Simulation summary

formula & case & theory & remark & core-level Ru 3d5/2 binding-energy shift (relative to Ru bonded to 10 C in gaseous RuCp2, after adding the adsorbate-free surface's work function) [eV] & initial-state part of the Ru 3d5/2 shift (relative to Ru bonded to 10 C in gaseous RuCp2, after adding the adsorbate-free surface's work function) [eV] & final-state (screening) part of the Ru 3d5/2 shift (relative to Ru bonded to 10 C in gaseous RuCp2, after adding the adsorbate-free surface's work function) [eV] \\
\hline
bare Ta(110) & Ru atom (in C5H5Ru; bonded to 5 C, and to 4 Ta of the surface) of the adsorbed product of the step RuCp2 → Ru(C5H5)* + C5H5*, coverage 0.81 per nm² & r2SCAN ΔSCF on r2SCAN+rVV10 geometries & not checked against measurements; the product may have lower forms; less sure for a transition metal in a compound & -1.36 & 1.68 & -3.04 \\